Simulation summary

crystal & system & method & remark & result \\
\hline
hydroxylated anatase TiO2(001), with 4.7 terminal OH per nm² & surface O atom (bonded to 3 Ti; 3.5 Å below the surface's top heavy atom) & r²SCAN ΔSCF on r²SCAN+rVV10 geometries & the real surface's full reconstruction is left out & O 1s binding energy (referenced to the vacuum level, calibrated to one measured line) 535.63 eV \\
amorphous Ta2O5 with 4.7 OH per nm² & surface O atom (bonded to H and Ta, and to Al of the adsorbate; 2.2 Å below the adsorbate-free surface's top heavy atom) beside the adsorbed product of the step O-H* + AlMe3 → O-AlMe2* + CH4, coverage 0.79 per nm² & r²SCAN ΔSCF on r²SCAN+rVV10 geometries & its lab check passed, but had no case like this; one small patch, and a learned potential made the glass; the surface is metastable, as it has a lower form; the product may have lower forms & O 1s core ionization energy (relative to the vacuum level of the surface with no adsorbate, calibrated using one experimental peak) 536.60 eV; binding energy offset of the oxygen 1s photoemission peak from the substrate's own peak 1.37 eV; initial-state contribution to the O 1s core-level shift relative to the substrate peak 0.03 eV; final-state (screening) contribution to the O 1s binding energy shift from the substrate line 1.34 eV \\
α-cristobalite SiO2 (101) with silanol number α_OH = 4.9 nm⁻² (single silanols) & O atom (in C4H12NO3Si; bonded to H and O; accepting 2 H bonds from O, donating an H bond to O) of the adsorbed product of the step O-SiMe2(NMe2)* + O3 → O-SiMe2(NMeCH2-OOOH)* (earlier: SiMe2(NMe2)2 binds at O-H and loses NMe2 as HNMe2), adsorption density 0.61 nm⁻² & r²SCAN ΔSCF on r²SCAN+rVV10 geometries & its lab check passed, but had no case like this; the product may have lower forms; less sure, as electrons probably drifted into a level that the hole pulls down & O 1s core ionization energy (relative to the vacuum level of the surface with no adsorbate, calibrated using one experimental peak) 539.63 eV; binding energy offset of the oxygen 1s photoemission peak from the substrate's own peak 1.66 eV; final-state (screening) contribution to the O 1s binding energy shift from the substrate line -0.31 eV \\
gaseous methoxo(methyl)bis(methylcyclopentadienyl)hafnium (Hf(MeCp)2Me(OMe)) & O atom (bonded to C and Hf), molecule in isolation & HSE06 ΔSCF on r²SCAN+rVV10 geometries & its lab check passed, but lacked some of these elements & O 1s binding energy (referenced to the vacuum level, calibrated to one measured line) 536.35 eV; O 1s chemical shift referenced to the oxygen atom bonded to 2 H in the free H2O molecule -3.55 eV \\
non-crystalline HfO2 carrying 6.7 OH per nm² of surface & surface O atom (bonded to H and Hf, and to Mo of the adsorbate; 1.9 Å below the adsorbate-free surface's top heavy atom) beside intact adsorbed MoO2Cl2, adsorption density 0.84 nm⁻² & HSE06 ΔSCF on r²SCAN+rVV10 geometries & its lab check passed, but had no case like this; one small patch, and a learned potential made the glass & O 1s core ionization energy (relative to the vacuum level of the surface with no adsorbate, calibrated using one experimental peak) 536.37 eV; binding energy offset of the oxygen 1s photoemission peak from the substrate's own peak 2.03 eV \\
Si0.5Ge0.5(100) with every Si–Ge dimer saturated by OH (on Si) and H (on Ge), adjacent dimers in a row oppositely oriented & O atom (in OH; bonded to H, and to Si of the surface) of reacted H2O2 (split into O (on Si), OH (on Si) and H2O (with OH from the slab, with no bond to the surface)), adsorption density 0.82 nm⁻² & PBEsol ΔSCF on r²SCAN+rVV10 geometries & one random arrangement of the alloy; other products may be lower & O 1s core ionization energy (relative to the vacuum level of the surface with no adsorbate, calibrated using one experimental peak) 536.59 eV \\
non-crystalline Al2O3 carrying 7.2 OH per nm² of surface & surface O atom (bonded to H and 2 Al, and to Hf of the adsorbate; donating an H bond to O; 1.3 Å below the adsorbate-free surface's top heavy atom) beside intact adsorbed HfBr4, adsorption density 0.90 nm⁻² & HSE06 ΔSCF on r²SCAN+rVV10 geometries & its lab check passed, but had no case like this; one small patch, and a learned potential made the glass; the surface is metastable, as it has a lower form; a bond of the surface opens & O 1s core ionization energy (relative to the vacuum level of the surface with no adsorbate, calibrated using one experimental peak) 537.29 eV; binding energy offset of the oxygen 1s photoemission peak from the substrate's own peak 1.30 eV \\
bare Mo(110) & O atom (bonded to C, and to Mo of the surface) of intact adsorbed W(CO)6, coverage 0.89 per nm² & r²SCAN ΔSCF on r²SCAN+rVV10 geometries & its lab check passed, but had no case like this; partly dissociated, with a bond stretched by over 18% & O 1s core-level binding energy (CLBE, Fermi-level reference, aligned to one measured peak) 530.99 eV \\
hydroxylated (-111) surface of monoclinic ZrO2 with 4.5 bridging OH groups per nm² & surface O atom (bonded to H and Zr; accepting an H bond from N; 0.8 Å above the adsorbate-free surface's top heavy atom) beside intact adsorbed aniline, adsorption density 0.75 nm⁻² & HSE06 ΔSCF on r²SCAN+rVV10 geometries & its lab check passed, but had no case like this; a bond of the surface opens & O 1s core ionization energy (relative to the vacuum level of the surface with no adsorbate, calibrated using one experimental peak) 535.20 eV; binding energy offset of the oxygen 1s photoemission peak from the substrate's own peak 0.56 eV \\
amorphous HfO2 layer between (001)-oriented TaN electrodes with an additional 4.8 oxygen atoms per square nanometre & added O atom (bonded to 1 Ta at 1.99 Å and 2 Hf at 2.03 to 2.17 Å; 2.2 Å into the amorphous HfO2 from the electrode's outer plane) at interstitial O (2.2 Å into the amorphous HfO2 from the electrode's outer plane) in a stack & LAK ΔSCF on r²SCAN geometries & atoms' shifts narrowly missed their lab check; one small model of the interface; the stack has a lower, rebuilt form; the oxide's binding energies are probably too high & O 1s core-electron binding energy (CEBE) from the Fermi level, with one-line calibration to experiment 530.31 eV \\
Ti3AlC(001)/monoclinic HfO2(001)/Ti3AlC(001) & O atom (bonded to 3 Hf at 2.04 to 2.24 Å; 4.7 Å into the monoclinic HfO2(001) from the electrode's outer plane) in a stack & PBEsol ΔSCF on r²SCAN geometries & atoms' shifts narrowly missed their lab check; one small model of the interface; the stack's own moments are left out; the oxide's binding energies are probably too high & O 1s core-electron binding energy (CEBE) from the Fermi level, with one-line calibration to experiment 531.58 eV \\
bare amorphous InGaZnO4 & surface O atom (bonded to Ga, Zn and In, and to Zr of the adsorbate; 1.7 Å below the adsorbate-free surface's top heavy atom) beside intact adsorbed ZrCl4, coverage 0.86 per nm² & HSE06 ΔSCF on r²SCAN+rVV10 geometries & its lab check passed, but had no case like this; one small patch, and a learned potential made the glass & O 1s core ionization energy (relative to the vacuum level of the surface with no adsorbate, calibrated using one experimental peak) 536.46 eV; binding energy offset of the oxygen 1s photoemission peak from the substrate's own peak 0.41 eV \\